First-principles data

| Compound | Space group | Case | Theory | Result | experiment |
|---|---|---|---|---|---|
| Li2HgSiO4 | I-42m | - | r²SCAN | lightest principal electron mass 0.34 m₀; heaviest principal electron mass 0.47 m₀; m*_DOS,e 0.37 m₀; interband spacing to the next-higher band at the electron band edge 4.62 eV; smallest splitting between the lowest and next conduction bands near the conduction band minimum 4.56 eV; abs(Ec↑ − Ec↓) 0.00 eV | - |
| Pb3Zn3W2O12 | Ia-3d | temperature: 300 | r²SCAN+U | κph ∥ c (300 K, BTE, r2SCAN with Hubbard U) 1.09 W m⁻¹ K⁻¹ | - |
| SnBrF | Pnma | (010) slab | r²SCAN | E_surf 0.14 J/m^2 | - |
| CaSn2O5 | Cmcm | - | r²SCAN | mean atomic volume 14.3 Å³ per atom | - |
| VO(PO4) | C2 | - | r²SCAN | formation energy from the elements -2.42 eV atom⁻¹ | VO(PO4) (phase not stated): formation enthalpy = -1658.5 kJ/mol (298 K) |
| HfTa3N4 | P-6m2 | - | r²SCAN | elastic shear modulus 223 GPa; Young's modulus E 544 GPa | - |
| Ni15Ge2O19 | P-31m | - | r²SCAN+U | B0 150 GPa | - |
| Ni2Cu2H3 | Cmmm | spin-orbit: if heavy | anisotropic Eliashberg theory in r²SCAN | superconducting transition temperature from anisotropic Eliashberg theory in r2SCAN, including any correction for spin-orbit coupling 1.5 K | - |
| HgGa2S2 | P-3m1 | - | r²SCAN+rVV10 | formation energy from the elements -0.55 eV atom⁻¹ | - |
| Sb2As2Te5S | R3m | - | rev-vdW-DF2 | total magnetic moment per atom 0.00 μB per atom | - |
| SiI2 | R-3m | - | HSE06, on the structure from r²SCAN+D4 | ion-clamped dielectric constant from the HSE06 hybrid functional 7.37 | - |
| Na2Nd2TbTe2Se3 | R3m | wavelength: 633, thickness: 10 | r²SCAN | a* value 24; color coordinate b* -4; CIELAB chroma 24; flat-surface solar absorptance 73 %; visible light transmittance of a film 10 nm thick 76 %; width of the photon-energy interval showing hyperbolic behaviour 0.57 eV | - |